r2SCAN gives Nb2NiAs in P21/m a net magnetization of 0.00 μB per atom.